Simulation summary

When MgGa2GeN4 (I-4, tetragonal) is calculated with vdW-DF-cx (remark: doubtful), the hole mass (harmonic mean over directions) is 0.464 m_e.